Computed values

an isolated pair of neutral Ca and Rb atoms, lowest electronic state found, relative to the separate atoms by scalar-relativistic CCSD(T) (remark: not checked against measurements) -> energy relative to the separated atoms at R = 0.4 Å 2602.6 eV, energy relative to the separated atoms at R = 0.45 Å 1838.3 eV, energy relative to the separated atoms at R = 0.5 Å 1338.3 eV, energy relative to the separated atoms at R = 0.6 Å 775.0 eV, energy relative to the separated atoms at R = 0.7 Å 489.1 eV, energy relative to the separated atoms at R = 0.8 Å 321.8 eV